## P-6m2 NbN(10-12) on P4132 Mo3Al2C(100)
r²SCAN+rVV10 results
shortest distance across: 1.94 Å

## cubic ScB<sub>12</sub>(100) grown on tetragonal BaO<sub>2</sub>(001)
r²SCAN+rVV10 results
shortest distance across: 1.37 Å
interface dipole: 2.88 eV

## cubic ScAl<sub>3</sub>(100) grown on tetragonal NiF<sub>2</sub>(100)
r²SCAN+rVV10 results
shortest distance across: 1.90 Å
interface dipole: -2.33 eV

## tetragonal Cr<sub>5</sub>B<sub>3</sub>(001) grown on sulvanite-type Cu<sub>3</sub>VSe<sub>4</sub>(100)
r²SCAN+rVV10 results
shortest distance across: 2.45 Å
interface dipole: -0.542 eV

## Cmcm NiB(010) on R3m InGaZnO4(11-20)
r²SCAN+rVV10 results
shortest distance across: 2.07 Å
interface dipole: 0.541 eV

## cubic LaZn(100) grown on perovskite NdScO<sub>3</sub>(101)
r²SCAN+rVV10 results
shortest distance across: 2.41 Å
interface dipole: 1.99 eV

## Fm-3m Ag(111) on Pnma Ba3GeO(010)
r²SCAN+rVV10 results
shortest distance across: 3.16 Å
interface dipole: 2.29 eV

## cubic LaB<sub>6</sub>(111) grown on trigonal BaMg<sub>2</sub>As<sub>2</sub>(0001)
r²SCAN+rVV10 results
shortest distance across: 2.36 Å
interface dipole: 0.590 eV

## cubic AuZn(110) grown on orthorhombic YF<sub>3</sub>(010)
r²SCAN+rVV10 results
shortest distance across: 2.31 Å
interface dipole: 0.802 eV